## Mo2 W5 (100) surface (Fmmm, #69), film 6.4 angstroms in thickness
DFT (PBE) results
work function: 4.20 eV

## rock-salt zirconium(III) nitride (001) surface (Fm3̄m, #225), film 6.8 angstroms in thickness
DFT-LDA results
work function: 2.41 eV
experiment: ZrN (Fm-3m): work function 3.9 eV

## Ni3 Sn1 (100) surface (Pmmn, #59), film 10.5 angstroms in thickness
DFT (PBEsol) results
work function: 4.85 eV

## MnAs (Pnma), (100) surface, 10.8 Å film
DFT (PBEsol) results
work function: 4.87 eV

## Ge1 Te1 Zr1 (100) surface (P4/nmm, #129), film 15.5 angstroms in thickness
LAK results
work function: 4.15 eV

## Co1 Ir1 (001) surface (C2/m, #12), film 12.9 angstroms in thickness
RPBE results
work function: 4.41 eV

## Sn2Si3CGe4 (Cm), (010) surface, 5.8 Å film
DFT (PBE) results
work function: 4.44 eV

## Nb1 S8 Sn2 W1 (Cm, #8), two-dimensional crystal, number of layers: 1
optB86b-vdW results
work function: 6.07 eV

## Nb1 S6 W2, neutral S_W (site 1 of 2) in a sheet, 27-atom supercell
r2SCAN meta-GGA results
work function: 5.90 eV

## Mo1 Se2 Te2 Zr1 (Cm, #8), two-dimensional crystal, 2 ML
DFT-LDA results
work function: 5.01 eV

## MoSe₂ (molybdenum(IV) selenide), P_Se in a sheet, with 4.17% phosphorus
DFT (PBEsol) results
remark: doubtful
work function: 5.40 eV

## Al5 Cu1 (001) surface (P2/m, #10), film 6.7 angstroms in thickness
DFT-LDA results
work function: 4.22 eV

## MnP-type palladium monosilicide (010) surface, film 13.8 angstroms in thickness
DFT (PBEsol) results
work function: 4.73 eV

## Ge1 Si1 Ti1 (001) surface (P2/c, #13), film 9.0 angstroms in thickness
DFT (PBEsol) results
work function: 4.74 eV

## As2 Mn1 Nb1 (101̄0) surface (P3̄m1, #164), film 6.2 angstroms in thickness
DFT (PBEsol) results
work function: 4.74 eV

## MnSb (manganese monoantimonide), (101̄0) thin film, thickness ~10 Å, As replacing the outermost Sb atoms
DFT-LDA results
work function: 4.80 eV

## ε-Ag₃Sn (100) surface, film 11.9 angstroms in thickness
PBE+D3 results
work function: 4.44 eV

## Ag1 In1, (100) thin film, ≈7-Å-thick layer, indices in the ordered crystal's lattice basis
r2SCAN+rVV10 results
work function: 4.30 eV

## orthorhombic copper germanium selenide (010) surface, film 17.8 angstroms in thickness
DFT-LDA results
work function: 5.11 eV

## C1 N1 Ta1 Zr1 (112̄0) surface (R3m, #160), film 8.0 angstroms in thickness
DFT (PBE) results
work function: 3.35 eV

## N2 Ti1 V1 (110) surface (P4/mmm, #123), film 8.3 angstroms in thickness
DFT (PBEsol) results
work function: 3.31 eV

## MoC (molybdenum monocarbide) (F4̄3m, #216), (110)-oriented surface, film 11.5 angstroms in thickness
DFT (PBE) results
work function: 4.85 eV
experiment: MoC (phase not stated): work function 3.8 eV

## GeSb₂Te₄ (GST-124), Sn_Sb (site 1 of 2) in a sheet, site fraction 1/8
r2SCAN meta-GGA results
remark: doubtful
work function: 4.93 eV

## Mo3 Nb2 (110) surface (I4/mmm, #139), film 6.7 angstroms in thickness
DFT (PBEsol) results
work function: 4.66 eV